Computed values

crystal	system	functional	remark	result
H/Si(110) (1 H on each first-layer Si)	reaction Si-H* + PCl3 → Si-Cl* + PHCl2, A = 1.25 nm² per cell	optB88-vdW//r2SCAN+rVV10	not checked against measurements	reaction energy from the separated reactants to the adsorbed products -0.90 eV; net reaction energy with reactants and products at infinite separation -0.55 eV; by-product desorption energy 0.35 eV
amorphous phase of In-Ga-Zn-O with 4:1:1 cation stoichiometry	In atom (bonded to 5 O; to 6 O without the defect; 2.51 Å from the defect) at an O vacancy (charge +2; the missing O was bonded to 3 In and 1 Ga; nearest metals Ga at 2.1 Å, In at 2.5 Å, In at 2.5 Å, In at 2.6 Å and Zn at 2.8 Å)	HSE06 on r2SCAN geometries	such values missed their lab check, which had only other elements; a learned potential made the glass	¹¹⁵In quadrupolar coupling constant C_Q 195 MHz
the Ru adatom on hcp Ru(11-21)	in a larger cell of 140 sites, ideal cut	PBEsol	not checked against measurements; this ideal face wouldn't be stable in equilibrium	formation energy relative to the bulk 0.12 eV
underdense amorphous InGaZnO$_4$ of density 5.24 g/cm³	Zn atom (neighbours O at 1.94 and 1.96 Å; H at 1.75 Å; nearest metal Ga at 2.56 Å; 1.34 Å from the defect) at an O vacancy holding one H (charge -1; as H on metal; the missing O was bonded to 1 Ga and 2 Zn; nearest metals Zn at 1.3 Å, Zn at 1.6 Å, Ga at 1.7 Å, In at 3.1 Å and Zn at 3.5 Å)	LAK ΔSCF on r2SCAN geometries	not checked against measurements; a learned potential made the glass; metals trap two of the electrons, and in HSE06 such forms are almost never as stable as charge +1; without the cell's charged background, about 0.2 eV higher per unit of positive charge	Zn 2p core-level binding energy shift relative to the Zn average in the defect-free film 0.05 eV